First-principles data

* C-decorated asymmetric Σ75 (3 4̄ 0)/(2 1̄1 10) grain boundary (52.2°) in bcc Mo, lowest-energy structure located, 2.69 solutes per nm²: PBEsol + Landauer transport (remark: the same calculation in r2SCAN missed its lab check on pure metals' clean boundaries) impurity-induced excess boundary resistance (resistance × area) 0.064 fΩ m², AR 0.971 fΩ m², mean electron reflectivity seen from the (3 4̄ 0) grain 54.5 %, mean electron reflectivity seen from the (2 1̄1 10) grain 53.8 %, Landauer–Büttiker conductance per unit area 0.5577 ×10¹⁵ S/m²
* H at the (3 4̄ 0)/(2 1̄1 10) Σ75 asymmetric GB (52.2°) of fcc Cu, lowest-energy structure located, 8.34 solutes per nm²: r2SCAN + Landauer transport (remark: this method missed its lab check on pure metals' clean boundaries; a lower structure may exist) impurity-induced excess boundary resistance (resistance × area) 0.206 fΩ m², AR 0.402 fΩ m², average electron reflection coefficient 31.9 %, Landauer–Büttiker conductance per unit area 0.7949 ×10¹⁵ S/m²
* P at the Σ7 (213̄0)[0001] symmetric tilt grain boundary in hcp Ru, Ru-site substitution, solute areal density 1.64 nm⁻²: LAK + Landauer transport (remark: the same calculation in r2SCAN missed its lab check on pure metals' clean boundaries; the solute changed the boundary's structure; may not be converged) impurity-induced excess boundary resistance (resistance × area) 0.121 fΩ m², AR 0.699 fΩ m², average electron reflection coefficient 50.7 %, Landauer–Büttiker conductance per unit area 0.7250 ×10¹⁵ S/m²
* interstitially dissolved F at the Σ3 (111)[11̄0] symmetric tilt grain boundary in CsCl-type NiAl, areal solute density 3.52 atoms/nm²: PBEsol + Landauer transport (remark: the same calculation in r2SCAN missed its lab check on pure metals' clean boundaries; the solute changed the boundary's structure; may not be converged) impurity-induced excess boundary resistance (resistance × area) 0.502 fΩ m², AR 1.18 fΩ m², average electron reflection coefficient 56.1 %, Landauer–Büttiker conductance per unit area 0.4752 ×10¹⁵ S/m²